crystal & space group & system & method & result \\
\hline
P$_{2}$Te$_{3}$ & Pnma & - & DFT (PBE) & a-axis lattice constant 10.76 Å; length of lattice vector b 3.893 Å; unit cell dimension c 13.50 Å; density ρ 5.224 g cm⁻³; mean nearest-neighbor separation 2.559 Å; shortest interatomic distance 2.541 Å \\
Fe3O4 & I41/amd & - & DFT (r2SCAN) & a-axis lattice constant 5.908 Å; unit cell dimension c 8.353 Å \\
SnSi$_{3}$ & P$\bar{4}$m2 & Ga$_\text{Sn}$ defect, 1 in 8 & DFT (PBEsol) & a-axis lattice constant 4.003 Å; unit cell dimension c 5.727 Å; average distance from the dopant site to its 4 nearest neighbors 2.414 Å; change in cell volume per atom -1.312 % \\
W$_{4}$S$_{7}$Se & P3m1 & Bi$_\text{S}$ defect (site 7 of 7), 1 in 21 & r²SCAN+D3(BJ) & a-axis lattice constant 3.189 Å; unit cell dimension c 25.45 Å; average distance from the dopant site to its 3 nearest neighbors 2.886 Å; change in cell volume per atom 2.245 % \\